At the r²SCAN level, BaNi2Si4 (I4/mmm, tetragonal) shows a formation energy of -0.31 eV per atom. At the GGA-PBE level, CaIr2B (P6222) shows a formation energy of -0.33 eV per atom.